Computed values

Compound	Symmetry	Functional	Bulk modulus K [GPa]
NaLi2Bi	Fm-3m, cubic	r²SCAN+rVV10	28
FeCo3	Pm-3m, cubic	r²SCAN	202
telluronevskite (Bi3TeSe2)	-	r²SCAN+D4	32
YCu6O8I	Fm-3m, cubic	r²SCAN	155
Gd2NiRh	Pmc2_1, orthorhombic	r²SCAN	87
CaZn2F6	Pbcn	r²SCAN	88
Na2ZnGe3	Cm, monoclinic	r²SCAN+rVV10	49
Mg3HgSe4	P-43m, cubic	r²SCAN	49
InNb6Te3Se5	P-6, hexagonal	r²SCAN+rVV10	85
Sc4Se3S2	C2/m, monoclinic	r²SCAN	66
SrSe2O5	P-1, triclinic	r²SCAN	33
Ba6Mg23	Fm-3m, cubic	r²SCAN+rVV10	26
MgSb4Se7	C2/m, monoclinic	r²SCAN+rVV10	32
TiSnO4	Cmmm, orthorhombic	r²SCAN+rVV10	226
YHf3N4	R-3m	r²SCAN	251
Hg8Cd3AuTe8S4	Cm, monoclinic	r²SCAN+rVV10	47